Computed values

According to HSE06 hybrid DFT, near-interface oxygen vacancy in a-HfO2/a-In3GaZn2O8 (site in the amorphous In3GaZn2O8 film, 3.9 Å off interface 2, CN = 4 (In)) (remark: one site in one model; this method missed its lab check) has an isotropic In-115 hyperfine coupling of the atom with the most spin (charge state +1) of 1489.5 MHz.

According to HSE06 hybrid DFT, an O vacancy with added H near the interface of amorphous HfO2 on amorphous InGaZn4O7 (1.8 Å into the amorphous InGaZn4O7 from interface 1) (remark: one site in one model; the passivant doesn't stay bonded at the defect; this method missed its lab check) has an isotropic In-115 hyperfine coupling of the atom with the most spin (charge state +2) of 4832.0 MHz.

At the HSE06 hybrid DFT level, oxygen-vacancy–hydrogen complex near the interface of an amorphous Al2O3 film on amorphous InGa3Zn2O8 (in the amorphous InGa3Zn2O8, 4.9 Å away from interface 1) (remark: one site in one model; the passivant doesn't stay bonded at the defect; this method missed its lab check) shows an isotropic In-115 hyperfine coupling of the atom with the most spin (charge state +2) of 6140.0 MHz.

According to HSE06 hybrid DFT, near-interface oxygen vacancy in a-Al2O3/a-In3GaZn2O8 (0.1 Å deep in the a-In3GaZn2O8 layer measured from interface 1, bonded to 1 Al, 1 Ga and 1 In) (remark: one site in one model; this method missed its lab check) has an isotropic In-115 hyperfine coupling of the atom with the most spin (charge state +1) of 7331.4 MHz.

According to HSE06 hybrid DFT, interstitial H near the interface of HfO2 on In-terminated InP(001) (1.5 Å into the InP from interface 2, the lower cation-terminated (001) face of InP against HfO2, bonded to 1 P at charge +1, bonded to 1 P at charge -1) (remark: one site in one model; a charge may be bound only by the small cell; this method missed its lab check) has an isotropic In-115 hyperfine coupling of the atom with the most spin (charge state 0) of 4214.6 MHz.

According to HSE06 hybrid DFT, O vacancy decorated with 2 H atoms near the amorphous Al2O3/amorphous InGaZnO4 interface (in the amorphous InGaZnO4, 6.6 Å away from interface 2) (remark: one site in one model; the passivant doesn't stay bonded at the defect; this method missed its lab check) has an isotropic In-115 hyperfine coupling of the atom with the most spin (charge state +3) of 3254.7 MHz.

According to HSE06 hybrid DFT, near-interface oxygen vacancy in a-HfO2/a-InGaZnO4 (2.7 Å deep in the a-InGaZnO4 layer measured from interface 1, bonded to 1 Ga, 1 In and 1 Zn) (remark: one site in one model; this method missed its lab check) has an isotropic In-115 hyperfine coupling of the atom with the most spin (charge state +1) of 5188.6 MHz.

According to HSE06 hybrid DFT, an O vacancy with 2 N replacing 2 neighboring O near the a-SiO2/a-InGaZnO4 interface (model 2) (in the amorphous SiO2, 0.4 Å away from interface 1) (remark: one site in one model; this method missed its lab check) has an isotropic In-115 hyperfine coupling of the atom with the most spin (charge state -1) of 3764.3 MHz.

At the HSE06 hybrid DFT level, an O vacancy near the amorphous-Al2O3/bixbyite-In2O3(001) interface (a-Al2O3 side, 0.1 Å from interface 1, local coordination 2 Al + 2 In) (remark: one site in one model; this method missed its lab check) shows an isotropic In-115 hyperfine coupling of the atom with the most spin (charge state +1) of 4178.9 MHz.

At the HSE06 hybrid DFT level, near-interface oxygen vacancy in a-HfO2/a-InGa3Zn2O8 (2.6 Å deep in the a-InGa3Zn2O8 layer measured from interface 2, bonded to 1 Ga, 1 In and 1 Zn) (remark: one site in one model; this method missed its lab check) shows an isotropic In-115 hyperfine coupling of the atom with the most spin (charge state +1) of 2035.1 MHz.

At the HSE06 hybrid DFT level, an As vacancy near the interface of Al2O3 on cation-terminated In0.5Ga0.5As(001) (4.8 Å into the In0.5Ga0.5As from interface 2, the lower cation-terminated (001) face of In0.5Ga0.5As against Al2O3, at a site bonded to 2 Ga + 2 In) (remark: one site in one model; this method missed its lab check) shows an isotropic In-115 hyperfine coupling of the atom with the most spin (charge state +2) of 1758.0 MHz.

According to HSE06 hybrid DFT, Zn-site Si with added H close to the a-Al2O3/a-InGaZn4O7 interface (in the amorphous InGaZn4O7, 2.6 Å away from interface 1) (remark: one site in one model; this method missed its lab check) has an isotropic In-115 hyperfine coupling of the atom with the most spin (charge state +2) of 4671.2 MHz.